First-principles data

formula, system, method, remark, result
BaZrO3 perovskite with 2 Y on Ba sites and 1 barium vacancy per 8 f.u., "energetically lowest arrangement found, zero-stress geometry, Pmm2, pseudocubic a ≤ b ≤ c (a shortest, c longest)", PBEsol, not checked against measurements; includes local shifts around the defects, mean polar off-centring of zirconium along the a axis 0.090 Å; average b-axis polar displacement of zirconium atoms 0.000 Å; site-averaged Zr polar displacement δc 0.000 Å
layered Ruddlesden-Popper perovskite Sr5Zr4O13, "orthorhombic Cmc2_1, stress-free, axes of the undistorted Ruddlesden-Popper cell, a ≤ b", r²SCAN+rVV10, not checked against measurements, mean polar off-centring of zirconium along the a axis 0.009 Å; average b-axis polar displacement of zirconium atoms 0.009 Å; site-averaged Zr polar displacement δc 0.000 Å; ionic polarization calculated from formal charges 3.1 μC/cm²
perovskite SrZrO3 with 2 La for Sr and 1 Sr vacancy in 8 formula units, "lowest arrangement found, stress-free, space group Pm, pseudocubic axes a ≤ b ≤ c", LDA, not checked against measurements; includes local shifts around the defects, mean polar off-centring of zirconium along the a axis 0.013 Å; average b-axis polar displacement of zirconium atoms 0.000 Å; site-averaged Zr polar displacement δc 0.015 Å